Calculated properties

## Fe_Ti at the 180° domain wall parallel to (100) in the tetragonal phase of PbTiO₃, with a and b clamped to SrTiO3, charge -1, defect at (0.5, 0.5, 0.5) of the non-polar parent's cell, one defect per 65 Å² of wall
r²SCAN+rVV10 results
shortest Fe bond length at the most stable site at the domain wall: 1.90 Å
Q_B(Fe), lowest-energy site at the wall: 1.85 e
magnetic moment of Fe (at its best place at the wall): 4.04 μB
shortest bond distance around Fe in the more stable domain: 1.85 Å
Q_B(Fe), lower-energy domain: 1.84 e
magnetic moment of Fe (in its preferred domain): 4.04 μB